DFT results

According to HSE06-D3(BJ)//r²SCAN+rVV10, the etch step (*N)2(*NH)Si(OH) + HF(g) + H2O(g) → (*N)2SiF(OH)···*NH2 + H2O(g) (HF adding across the Si-N back bond (to *NH), with H2O as the proton's relay) on β-phase Si3N4 (0001) surface functionalized with NH2 at 6.0 groups/nm² and NH at 6.0 groups/nm² (1.50 nm² supercell) (remark: r2SCAN+rVV10 missed its lab check on barriers) has a TS energy relative to isolated reactants of 0.13 eV.
According to HSE06-D3(BJ)//r²SCAN+rVV10 with a ωB97M-V cluster correction, the etch step (*O)2SiF2 + HCl(g) + NH3(g) → (*O)SiClF2 + *OH + NH3(g) (HCl breaking the Si-O back bond, with NH3 as the proton's relay) on α-quartz SiO2(0001) with a geminal silanol density of 9.7 nm⁻² (1.44 nm² supercell) (remark: r2SCAN+rVV10 missed its lab check on barriers; a higher saddle may lie on the way; the saddle covers only a later part of the step) has a TS energy relative to isolated reactants of 0.39 eV.